Computed values

Ni2InGeO6 (P1) by r²SCAN+U -> Neel temperature 117 K, mean field temperature 180 K, Curie Weiss temperature 59 K, magnon bandwidth 116 meV, fastest magnon speed 11 km/s, slowest magnon speed 8.9 km/s